Computed values

With r2SCAN+rVV10, we obtain for bromine substituting for chlorine (BrCl) (next to 3 K, 1 Rb and 2 Tl) in Cl4 K2 Rb1 Tl1 in P2/m, monoclinic (1 in 16) (remark: doubtful: it includes the strain energy of another functional's geometry) a substitution energy E$_{sub}$ of 0.29 eV.
Calculations on a 2D sheet of Mg$_2$MnCl$_6$ in C2/m, No. 12 (1 layer) with rVV10 yield a CBM effective mass of 1.77 m0.
With rev-vdW-DF2, we obtain for neutral interstitial N (N$_{i}$) in BaGaSbF in P4/nmm, No. 129 (32-atom cell) (remark: doubtful) an electronic DOS in a window of about ±0.4 eV centered on the Fermi energy of 0.167 states/eV per atom.
Calculations on Rb$_2$Pt$_4$Se$_3$S$_3$ in P1, No. 1 with HSE yield a mean separation ⟨d⟩ between sulfur and its 3 closest neighbors of 2.354 angstrom.